DFT results

We ran ωB97M-V//ωB97X-D3(BJ) on gaseous Cu(OH)(iPr-amd) (name: (N,N'-diisopropylacetamidinato)(hydroxo)copper) (remark: not checked against measurements; the double hybrid and the other functionals disagree) and found that its vertical electron affinity is 0.95 eV and its adiabatic electron affinity (the anion is rearranged) is 2.28 eV.
When gaseous Cr(CO)5(NH3) (name: amminepentacarbonylchromium) is calculated with PBE0-D3(BJ)//ωB97X-D3(BJ) (remark: not checked against measurements), the vertical electron affinity is 0.59 eV, the adiabatic electron affinity (the anion is in loosely held pieces) is 1.18 eV and the anion vertical detachment energy (the anion is in loosely held pieces) is 2.56 eV.
We ran B2GP-PLYP-D3(BJ)//ωB97X-D3(BJ) on gaseous Mn(CO)3 (name: tricarbonylmanganese) (remark: not checked against measurements; spin-contaminated; this method's vertical and adiabatic electronic energies are in an impossible order, so at least one is poor) and found that its vertical electron affinity is 1.08 eV.
When gaseous RuH(CO) (name: carbonylhydridoruthenium) is calculated with r2SCAN-D4//ωB97X-D3(BJ) (remark: not checked against measurements; this method's vertical and adiabatic electronic energies are in an impossible order, so at least one is poor), the vertical electron affinity is 0.92 eV.
We ran B2GP-PLYP-D3(BJ)//ωB97X-D3(BJ) on gaseous Rh(acac) (name: (acetylacetonato)rhodium) (remark: not checked against measurements; a ground state's spin is unsure; this method's vertical and adiabatic electronic energies are in an impossible order, so at least one is poor) and found that its vertical electron affinity is 0.77 eV and its adiabatic electron affinity is 0.52 eV.